DFT results

[transition-state theory on rev-vdW-DF2//r2SCAN+rVV10] bare Ru(0001), reaction Ru(EtCp)(NC4H4) → Ru(EtCp)* + NC4H4* (Ru(EtCp)(NC4H4) = (ethylcyclopentadienyl)(pyrrolyl)ruthenium) at a full inhibitor layer of (dimethylamino)trimethylsilane (bound by SiMe3(NMe2) → SiC5H14N* + ½ H2; 1.9 per nm²), 1.57 nm² cell, gas at 10 Pa (remark: not checked against measurements; from a constrained structure, not a true saddle; the inhibitors move aside, over an unknown barrier; the top may be a constrained point on the way into the layer; with estimated vibrations): lg(k/s⁻¹) for the reaction starting from the adsorbed state, 250 °C = 8.2
[transition-state theory on optB88-vdW//r2SCAN+rVV10] a-SiO2 (4.1 OH/nm²), reaction O-H* + MoOCl4 → O-MoOCl3* + HCl at a full inhibitor layer of butylphosphonic acid (bound by BuPO3H2 + OH* → PC4H10O3* + H2O; 3.4 per nm²), supercell area 1.45 nm², p_gas = 10 Pa (remark: not checked against measurements; from a constrained structure, not a true saddle; one patch of a glass that a learned potential made; the slab has a lower form; the true top may be higher; with estimated vibrations): lg(k/s⁻¹) for the reaction starting from the adsorbed state, 400 °C = -9.6
[transition-state theory on HSE06-D3(BJ)//r2SCAN+rVV10] β-Si3N4(0001) with Si-H and NH surface densities of 6.0 and 6.0 nm⁻², reaction Si-H* + HfCl4 → Si-HfCl3* + HCl, supercell area 1.50 nm², p_gas = 10 Pa (remark: r2SCAN+rVV10 missed its lab check on sticking probabilities; with estimated vibrations): lg(k/s⁻¹) for the reaction starting from the adsorbed state, 250 °C = -9.9
[transition-state theory on HSE06-D3(BJ)//r2SCAN+rVV10] a-Al2O3 (7.2 OH/nm²), reaction MoCl5 → MoCl4* + Cl* at a full inhibitor layer of dichlorodimethylsilane (bound by SiMe2Cl2 + H* → SiC2H6Cl* + HCl; 3.6 per nm²), less one molecule per cell,, supercell area 1.11 nm², p_gas = 10 Pa (remark: not checked against measurements; one patch of a glass that a learned potential made; the slab has a lower form; with estimated vibrations): lg(k/s⁻¹) for the reaction starting from the adsorbed state, 400 °C = 0.0
[transition-state theory on HSE06-D3(BJ)//r2SCAN+rVV10] a-HfO2 (6.7 OH/nm²), reaction Si(nBu)(OH)3 → Si(nBu)(OH)2* + OH* (Si(nBu)(OH)3 = butyltrihydroxysilane), supercell area 1.19 nm², p_gas = 10 Pa (remark: r2SCAN+rVV10 missed its lab check on sticking probabilities; one patch of a glass that a learned potential made; other bonds change too; with estimated vibrations): lg(k/s⁻¹) for the reaction starting from the adsorbed state, 250 °C = 5.5